First-principles data

* TaIrO4 (C2/m), (001)-oriented surface, 12.7 Å film: DFT (r2SCAN) valence band maximum below the vacuum level 4.36 eV
* Rh3Ni2CuAl6 (C2/m): MACE-MPA-0 (machine-learned potential) frequency of the lowest Γ-point optical mode (negative values denote imaginary frequencies) 80.11 cm^-1
* Pd4Ag5 (I4/mmm), Cd substituting for Ag (next to 6 Ag and 6 Pd), 1 in 15: DFT (LDA) (remark: doubtful: it includes the strain energy of another functional's geometry) substitution energy -0.81 eV
* HfTiMoNi (P4mm), (110)-oriented surface, 11.2 Å film: HISS+SOC electron work function 4.13 eV
* ordered In0.5Ga0.5S (P21/m), (100)-oriented surface, 12.7 Å film: DFT-PBEsol valence band maximum below the vacuum level 5.06 eV
* Pt4Ni2GeSi2 (Pm), As substituting for Si (site 2 of 2), 1 in 8: r2SCAN+rVV10 DOS near E_F (about ±0.4 eV) 0.216 states/eV per atom
* α-NiMoO4, nickel-site palladium (PdNi) (site 2 of 2), 1 in 4: DFT (r2SCAN) total spin moment m_s of the cell 8 μ_B, maximum local spin moment 1.673 μ_B
* Ag2Cu3Al8 (Cmmm): vdW-DF-C09 DOS near E_F (about ±0.4 eV) 0.266 states/eV per atom
* ZrNi2Si2 (I4/mmm), (100)-oriented surface, 7.5 Å film: r2SCAN+rVV10 surface energy σ 2.68 J/m^2
* ordered Sc0.375In0.125Al0.5N (Cm), neutral antisite indium on the scandium sublattice (InSc) (site 3 of 3), 32-atom cell: DD-r2SCANH calculated largest gap near E_F 3.071 eV, calculated HOMO-LUMO gap 3.071 eV
* La3NbO7 (C2221): DFT (r2SCAN) lattice parameter a 7.773 Å, cell parameter along the b axis 11.05 Å, c lattice constant 7.825 Å
* Cu4Ag4Al (Cm): HSE12 DOS near E_F (about ±0.4 eV) 0.230 states/eV per atom
* LaYS3 (P21/m): DFT (r2SCAN) E_form -2.48 eV/atom
* Fe7Co (I4/mmm), neutral Fe vacancy (site 1 of 3), 32-atom cell, Co-rich: SevenNet-0 (machine-learned potential) formation enthalpy 1.13 eV
* Cu2GeS3 (Imm2), germanium-site rhodium (RhGe), 1 in 5: DFT (LDA) DOS near E_F (about ±0.4 eV) 0.255 states/eV per atom
* Ta2AlC MAX phase, carbon-site nitrogen (NC), 1 in 8: DFT-PBEsol DOS near E_F (about ±0.4 eV) 0.322 states/eV per atom